Calculated properties

Task: estimate the r²SCAN-L result for CuGaTa4 (space group #97).
Answer: density of states within about 0.4 eV of the Fermi level 0.702 states/eV per atom

Q: What does r²SCAN give for a neutral Ta vacancy (site 2 of 2) in HfN3NbTa (space group #156) (48-atom host supercell)?
A: The density of states within about 0.4 eV of the Fermi level is 0.273 states/eV per atom.